First-principles data

With GGA-PBEsol, we obtain for Pt12MnTi3 (Im-3m, #229) (on the lattice of MnCr3Pt12) a magnetization M of 0.31 μB/atom.
With PET-OMat-S (machine-learned potential), we obtain for Cd12YGd3 (P-6m2, #187) a C44 of 21.59 GPa, a Poisson's ratio νH in the Hill approximation of 0.328, a speed of sound (longitudinal, polycrystalline) of 3.140 km/s, an isotropic aggregate VS of 1.590 km/s and a Debye temperature derived from elastic moduli of 182.8 K.
Calculations on C20H16Br4FeS8Se8 (P-1) (-2.4% biaxial strain in the (010) plane, other dimensions held) with r2SCAN+D3(BJ) yield a mean density of states in a window of roughly ±0.4 eV centred on EF of 0.106 states/eV per atom, a spin polarization near the Fermi level of -36.09 %, a maximum spin magnetic moment on a single atom of 3.779 μB, a total energy per atom referenced to zero strain of 2.115 meV per atom and a direction-averaged in-plane stress σip (positive for tension) of -0.983 GPa.
Calculations on Mg2Pu (Fd-3m, #227) with r²SCAN yield a mean density of states in a window of roughly ±0.2 eV centred on EF of 1.760 states/eV per atom, a spin polarization near the Fermi level of 50.31 % and a maximum spin magnetic moment on a single atom of 5.619 μB.